Simulation summary

Q: What does GGA-PBEsol give for a neutral tellurium vacancy (V_Te) (next to 3 Sb and 3 Sn) in a sheet of BiSbSnTe4 (28-site supercell)?
A: The height between the outermost atoms is 10.99 Å, the mean outward shift of the defect site's first shell of neighbours is -0.139 Å and the largest shift of a host atom is 0.303 Å.

Task: estimate the GGA-PBEsol result for a neutral selenium vacancy (V_Se) in a sheet of PtSe2 (36-site supercell).
Answer: height between the outermost atoms 2.627 Å, mean outward shift of the defect site's first shell of neighbours -0.023 Å and largest shift of a host atom 0.077 Å

Q: What does GGA-PBEsol give for a neutral selenium-on-antimony antisite defect (Se_Sb) in a sheet of SbScSeTe2 (35-site supercell)?
A: The height between the outermost atoms is 7.041 Å, the mean outward shift of the defect site's first shell of neighbours is 0.227 Å and the largest shift of a host atom is 0.430 Å.

Task: estimate the GGA-PBEsol result for a neutral bismuth-on-tellurium antisite defect (Bi_Te) (next to 2 Bi and 1 Sb) in a sheet of BiSbTe3 (20-site supercell).
Answer: height between the outermost atoms 7.615 Å, mean outward shift of the defect site's first shell of neighbours -0.087 Å and largest shift of a host atom 0.122 Å

Q: What does DFT-LDA give for a neutral In vacancy (4-fold site) in a sheet of ZnIn2S4 (28-atom cell)?
A: The height between the outermost atoms is 9.162 Å, the mean outward shift of the defect site's first shell of neighbours is -0.383 Å and the largest shift of a host atom is 0.609 Å.

Q: What does r²SCAN give for a neutral tin vacancy (V_Sn) (next to 5 S and 1 Se) in a sheet of S7SeSn3Ti (36-site supercell)?
A: The height between the outermost atoms is 3.485 Å, the mean outward shift of the defect site's first shell of neighbours is -0.028 Å and the largest shift of a host atom is 1.157 Å.

Task: estimate the GGA-PBE result for a film with its surfaces parallel to the (110) planes of ILi (ca. 11 Å thick, outermost iodine exchanged for hydrogen).
Answer: height between the outermost atoms 7.494 Å and distance from a replaced site to the nearest atom of the rest of the film 2.295 Å

Task: estimate the GGA-PBEsol result for a neutral phosphorus-on-bromine antisite defect (P_Br) in a sheet of BrGe2P (biaxial strain ε∥ = +2%, cell size 32 atoms).
Answer: height between the outermost atoms 8.377 Å, mean outward shift of the defect site's first shell of neighbours -0.417 Å and largest shift of a host atom 0.451 Å